Crystal & Symmetry & Functional & Remark & Result \\
\hline
ordered Sr0.75Ca0.25Br2 & No. 166 & r2SCAN + SOC & - & VB spin splitting 0.00 meV; spin-splitting coefficient α_VB 0.00 eV Å; magnitude of the conduction-band spin splitting 0.00 meV; CB spin-splitting coefficient α 0.00 eV Å \\
Eu(ClO4)3 & No. 176 & r²SCAN & - & spontaneous magnetization 0.32 T \\
B2 TaRu & - & r²SCAN & - & free-carrier plasma energy without interband screening 6.40 eV; first (lowest) plasmon energy 16.33 eV; solar energy absorption of an opaque layer 42 %; daylight transmittance of a 10 nm film 25 %; mean imaginary part of the interband dielectric function from 800 to 2500 nm 25 \\
TiW3P4 & No. 6 & r²SCAN & - & elastic stiffness constant C44 95.8 GPa; elastic stiffness constant C55 180 GPa; elastic stiffness constant C66 173 GPa; elastic stiffness constant C15 -4.1 GPa; elastic stiffness constant C25 -2.0 GPa; elastic stiffness constant C35 1.7 GPa \\
ScPd9Cu2 & No. 123 & r²SCAN & - & spectral width of the hyperbolic regime 0.00 eV; mean imaginary part of the interband dielectric function from 800 to 2500 nm 52 \\
CaMgMnF6 & No. 163 & r2SCAN+U & - & elastic stiffness constant C11 151 GPa; elastic stiffness constant C12 74.8 GPa; elastic stiffness constant C13 65.0 GPa; elastic stiffness constant C33 83.7 GPa; elastic stiffness constant C44 48.1 GPa; elastic stiffness constant C15 -1.6 GPa \\
Sc5Cl8 & No. 12 & r2SCAN+rVV10 & - & ⟨V_Bader⟩(Sc) 13.3 Å3; ⟨V_Bader⟩(Cl) 28.9 Å3 \\
CuPt-ordered GaAs0.5P0.5 & No. 160 & r²SCAN & - & basal-plane hole effective mass 0.27 m_e; effective hole mass along the crystallographic c axis 0.86 m_e \\
C6H12N2O5S & No. 2 & r2SCAN+rVV10 & - & elastic stiffness constant C45 -2.6 GPa; elastic stiffness constant C46 0.2 GPa; elastic stiffness constant C56 1.3 GPa \\
ordered LaSe0.25S0.75 & No. 65 & r2SCAN+rVV10 & - & imaginary part of the interband dielectric function at 3 eV 2.5; imaginary part of the interband dielectric function at 5 eV 4.6 \\
Ba2Pd3AgGe4 & No. 115 & r²SCAN & - & resistivity–mean free path product along the worst axis 40.0 ×10⁻¹⁶ Ω m² \\
TlInS & No. 11 & r2SCAN+rVV10 & - & interband transition threshold 0.34 eV; solar energy absorption of an opaque layer 55 %; daylight transmittance of a 10 nm film 27 %; spectral width of the hyperbolic regime 0.00 eV; mean imaginary part of the interband dielectric function from 800 to 2500 nm 10 \\
NaAg3F6 & No. 38 & r2SCAN shifted to the HSE06 gap & - & optical absorption edge at 10 μm⁻¹ (direct transitions only) 0.78 eV; ideal solar cell efficiency for a 0.5 μm thick absorber with direct absorption only 14.4 % \\
SrPt5Sb2 & No. 71 & r²SCAN & - & ⟨V_Bader⟩(Sr) 18.1 Å3; ⟨V_Bader⟩(Pt) 21.1 Å3; ⟨V_Bader⟩(Sb) 18.7 Å3 \\
Ag3Zn2Ga6 & No. 166 & r²SCAN & - & spectral width of the hyperbolic regime 0.00 eV; mean imaginary part of the interband dielectric function from 800 to 2500 nm 71 \\
Li7N2Br & No. 65 & r²SCAN & - & electron effective mass m* 0.38 m_e \\
Zr3Ni2Si4 & No. 12 & r²SCAN & metallic, and in good metals electrons carry most of the heat & K/μ 1.81; compressional wave velocity 6.90 km s⁻¹; transverse wave speed c_T 3.89 km s⁻¹; mean sound velocity v_m 4.33 km s⁻¹; characteristic Debye temperature Θ 518 K; theoretical minimum κ_L 1.3 W/mK \\
Sc5HfAs6 & No. 12 & r²SCAN & - & resistivity–mean free path product along the worst axis 29.9 ×10⁻¹⁶ Ω m² \\
Mg2Ag3Ga2 & No. 71 & r²SCAN & - & imaginary part of the interband dielectric function at 0.5 eV 77; imaginary part of the interband dielectric function at 0.75 eV 66; imaginary part of the interband dielectric function at 1 eV 54; imaginary part of the interband dielectric function at 1.25 eV 29; imaginary part of the interband dielectric function at 1.5 eV 22; imaginary part of the interband dielectric function at 2 eV 16 \\
GdFe4Al8 & No. 139 & r²SCAN & - & intraband plasma frequency 3.91 eV; rms band velocity at the Fermi level 4.40 ×10⁵ m/s; electrical resistivity times electron MFP 16.1 ×10⁻¹⁶ Ω m²; plasma frequency along the direction where it is lowest 3.03 eV; max. plasma freq. 4.29 eV; ρλ along the most favorable axis 13.4 ×10⁻¹⁶ Ω m² \\
Y4FeTe & No. 62 & r²SCAN & - & total magnetic moment per atom 0.00 μ_B/atom \\
LaSc2Zn9 & R-3m & r²SCAN & - & optical dielectric constant (real part, 633 nm) -4.9; imaginary part of the dielectric function at 633 nm 18 \\
LuYS3 & No. 63 & r²SCAN & - & calculated lowest direct bandgap 1.49 eV \\
Ce3Ga4Cl & No. 140 & r²SCAN & - & 400–700 nm absorption cross section per volume of a sphere in water in the small-particle limit 16 μm²/μm³; 700–1350 nm absorption cross section per volume of a sphere in water in the small-particle limit 5.0 μm²/μm³ \\
Li2SnBr4 & No. 12 & r2SCAN+rVV10 & - & ⟨V_Bader⟩(Li) 4.0 Å3; ⟨V_Bader⟩(Sn) 23.6 Å3; ⟨V_Bader⟩(Br) 39.8 Å3 \\
Lu6WO12 & R-3 & GW (G₀W₀@r2SCAN) & - & calculated lowest direct bandgap 5.01 eV; spectral weight of the quasiparticle peak at the VBM 0.78; Z_CBM 0.79; calculated band gap including spin-orbit coupling 4.71 eV; calculated SOC-corrected minimum direct gap 4.79 eV \\
GeRuTe & No. 14 & r²SCAN & - & mean atoms-in-molecules (AIM) charge on Ge 0.26 e; mean atoms-in-molecules (AIM) charge on Ru -0.22 e; mean atoms-in-molecules (AIM) charge on Te -0.04 e \\
C10H8AgN3O2 & P2/c & r2SCAN+rVV10 & - & mean atoms-in-molecules (AIM) charge on Ag 0.62 e; mean atoms-in-molecules (AIM) charge on C 0.20 e; mean atoms-in-molecules (AIM) charge on O -0.64 e; mean atoms-in-molecules (AIM) charge on N -0.71 e; mean atoms-in-molecules (AIM) charge on H 0.09 e \\
Ra2LaRuO6 & Fm-3m & HSE06 & - & calculated lowest direct bandgap 2.47 eV \\
K3HSe2O8 & No. 15 & r²SCAN & - & elastic stiffness constant C44 17.5 GPa; elastic stiffness constant C55 14.5 GPa; elastic stiffness constant C66 11.4 GPa; elastic stiffness constant C15 1.5 GPa; elastic stiffness constant C25 5.4 GPa; elastic stiffness constant C35 -1.3 GPa \\
Eu5Ru2O12 & No. 12 & r²SCAN & - & 5d-projected electron count per Eu site in the occupied bands 1.1; occupied Eu 5d band centre relative to the VBM -3.03 eV; 4f-projected electron count per Eu site in the occupied bands 6.2; occupied Eu 4f band centre relative to the VBM -1.11 eV; 4d-projected electron count per Ru site in the occupied bands 5.7; occupied Ru 4d band centre relative to the VBM -3.95 eV \\
LiFeAs2O7 & No. 5 & r2SCAN+U & - & density ρ 4.19 g/cm3 \\